DFT results

Q: What does EAM (force field) give for CoAuAl (space group F-43m) (remark: not the ground state)?
A: The C11 is 113.8 GPa, the C12 is 107.6 GPa and the C44 is -19.69 GPa.

Task: estimate the DFT (r2SCAN) result for Mg2Nb2Sc (space group I4/mmm, tetragonal).
Answer: C11 149.6 GPa, C12 29.95 GPa, C13 57.57 GPa, C33 136.6 GPa and C44 47.87 GPa

Task: estimate the PET-OMat-S (machine-learned potential) result for Pt6Al (space group R-3, rhombohedral).
Answer: C11 317.3 GPa, C12 208.2 GPa, C13 135.9 GPa, C33 345.3 GPa and C44 -3.64 GPa

Q: What does SevenNet-0 (machine-learned potential) give for Pt4CoAl5 (space group P4/mmm, tetragonal) (keeping the Rh4CoAl5 lattice)?
A: The C11 is 186.8 GPa, the C12 is 219.7 GPa, the C13 is 225.3 GPa, the C33 is 255.8 GPa and the C44 is 36.31 GPa.

Q: What does SevenNet-0 (machine-learned potential) give for BaZnCu2P2 (space group P-3m1, trigonal)?
A: The C11 is 106.3 GPa, the C12 is 78.95 GPa, the C13 is 57.53 GPa, the C33 is 124.4 GPa and the C44 is 10.23 GPa.

Q: What does MACE-MPA-0 (machine-learned potential) give for KAl2TaO6 (space group R-3)?
A: The C11 is 213.4 GPa, the C12 is 19.58 GPa, the C13 is 23.10 GPa, the C33 is 292.1 GPa and the C44 is -213.1 GPa.

Q: What does PET-MAD-S 1.6 (machine-learned potential) give for WV4C5 (space group P3m1)?
A: The C11 is 306.4 GPa, the C12 is 355.0 GPa, the C13 is 86.81 GPa, the C33 is 311.4 GPa and the C44 is 87.38 GPa.

Q: What does DFT (PBEsol) give for CsBrF2 (space group R-3m)?
A: The C11 is 18.92 GPa, the C12 is 11.56 GPa, the C13 is 10.85 GPa, the C33 is 14.38 GPa and the C44 is -0.76 GPa.

Q: What does EAM (force field) give for Au2Mg (space group P63/mmc)?
A: The C11 is 43.01 GPa, the C12 is 252.3 GPa, the C13 is 61.52 GPa, the C33 is 233.1 GPa and the C44 is 0.58 GPa.

Task: estimate the DFT (r2SCAN) result for Rb2MnFeC6N6 (space group Fm-3m) (on the lattice of Cs2MnFeC6N6) (remark: doubtful: a control may not isolate what it is meant to, or may not be quite as described).
Answer: C11 217.2 GPa, C12 40.63 GPa, C44 -13.49 GPa and max. atomic spin moment ms 4.142 μ_B

Task: estimate the rVV10 result for Sb3S4 (space group R-3m, rhombohedral) (remark: doubtful: the cell is unstable against strain in DFT).
Answer: C11 48.06 GPa, C12 71.95 GPa, C13 27.43 GPa, C33 37.82 GPa and C44 13.60 GPa

Task: estimate the DFT (PBEsol) result for UFe4C4 (space group I4/m, tetragonal) (remark: doubtful: the cell is unstable against strain in DFT).
Answer: C11 183.1 GPa, C12 369.7 GPa, C13 194.7 GPa, C33 351.8 GPa and C44 127.0 GPa

Q: What does PET-MAD-S 1.6 (machine-learned potential) give for CsTcBr6 (space group R-3m)?
A: The C11 is 21.87 GPa, the C12 is 11.80 GPa, the C13 is 6.65 GPa, the C33 is 28.26 GPa and the C44 is -1.98 GPa.

Task: estimate the PET-OMat-S (machine-learned potential) result for Pt4NiCuGa2 (space group P4/mmm, tetragonal) (remark: doubtful: the cell is unstable against strain in DFT).
Answer: C11 288.3 GPa, C12 94.28 GPa, C13 165.9 GPa, C33 278.7 GPa and C44 73.84 GPa

Task: estimate the DFT (PBEsol) result for TiCoCuNi (space group F-43m, cubic) (remark: doubtful: the cell is unstable against strain in DFT).
Answer: C11 126.7 GPa, C12 231.9 GPa and C44 98.98 GPa

Q: What does PET-OMAD-S (machine-learned potential) give for Li4Ag3 (space group I4/mmm, tetragonal)?
A: The C11 is 40.13 GPa, the C12 is 42.25 GPa, the C13 is 31.25 GPa, the C33 is 46.65 GPa and the C44 is 28.03 GPa.